a single Rh adatom on Rh(111) with 25% of the surface-layer atoms replaced by Co was studied in r2SCAN+rVV10 (remark: not checked against measurements; the added element's arrangement is assumed), where its activation energy for adatom hopping along the easiest direction equals 0.473 eV.
a Cr monomer on Mo(110) was studied in RPBE (remark: the same calculation in r2SCAN+rVV10 missed its lab check on barriers; functionals disagree on its spin), where its activation energy for adatom hopping along the easiest direction equals 0.323 eV.
a single Ta adatom on Ni(111) was studied in RPBE (remark: the same calculation in r2SCAN+rVV10 missed its lab check on barriers), where its activation energy for adatom hopping along the easiest direction equals 0.105 eV.
Within RPBE, a single Mo adatom on Ta(110) with Cr in a quarter of its top layer (remark: not checked against measurements; the added element's arrangement is assumed) is found to have an activation energy for adatom hopping along the easiest direction of 1.470 eV and an exchange-mechanism migration barrier of the adatom at the surface of 0.928 eV.
a single Mo adatom on Co(0001) with Pt in a quarter of its top layer was studied in r2SCAN+rVV10 (remark: not checked against measurements; functionals disagree on its spin; the added element's arrangement is assumed), where its activation energy for adatom hopping along the easiest direction equals 0.321 eV and its exchange-mechanism migration barrier of the adatom at the surface equals 1.117 eV.
Within RPBE, a single Ru adatom on W(110) with In in a quarter of its top layer (remark: not checked against measurements; the added element's arrangement is assumed) is found to have an activation energy for adatom hopping along the easiest direction of 1.700 eV and an exchange-mechanism migration barrier of the adatom at the surface of 1.870 eV.
Within PBEsol, a single Ir adatom on Ru(0001) under 3% of biaxial tension (remark: not checked against measurements) is found to have an activation energy for adatom hopping along the easiest direction of 0.706 eV.
Within r2SCAN+rVV10, a single F adatom supported on a WSe₂ monolayer sheet (remark: this method missed its lab check on barriers; may depend on the cell and k-mesh) is found to have an activation energy for adatom hopping along the easiest direction of 0.233 eV.